First-principles data

- tetragonal Ac2Pd6Si [P4mm, #99], (001) surface plane: RPBE adsorption energy of whole CO2 in RPBE -1.34 eV